First-principles data

crystal; space group; system; functional; result
tetragonal Bi₇Al₁₆TaSe₃₂; I4; -; HSEsol; enthalpy of formation -0.82 eV atom⁻¹
(111) orthorhombic FeNiCuGe₂ surface; Pmma; -; DFT-r2SCAN; γ_surf 1.42 J/m²
cubic Ca₂TiO₄; Fd3̄m; -; DFT-HSE06; computed band gap 5.69 eV
(001) β-SbBr₃ surface; -; -; r²SCAN+rVV10; γ_surf 0.16 J/m²
La3Mg4Rh4; Immm; (121) surface; DFT-r2SCAN; vacuum work function 3.11 eV
Y4RhAg; F-43m; -; r²SCAN+rVV10; bulk modulus B 64 GPa
magnesite (MgCO₃); -; -; DD-RSH-CAM; computed difference between the lowest direct and fundamental band gaps (E_dir − E_g) in DD-RSH-CAM 0.36 eV
rhombohedral Hg₃In₂Se₃S₃; R3; -; r²SCAN+rVV10; "hydrogenic donor ionization energy E_D 5.4 meV; orbit radius of a donor electron in the hydrogenic model 76.5 Å; effective static dielectric constant seen by a point charge 17.5"
cubic Sc₃TiO₆; Ia3̄; -; r²SCAN+rVV10; bulk modulus B 191 GPa
CoSc3O7; Amm2; -; DFT-r2SCAN; "largest site-resolved magnetic moment 1.31 Bohr magnetons; μ_0M 0.20 T; energy gain of the FM state over the most stable alternative spin configuration 5 meV per magnetic atom"
monoclinic Ag₈MnGa₇O₁₆; C2/m; -; DFT-r2SCAN; maximum zone-center phonon frequency without the nonanalytic correction 692 cm^-1
Ni4Pd; Immm; -; DFT-r2SCAN; "shear modulus 89 GPa; elastic modulus 233 GPa"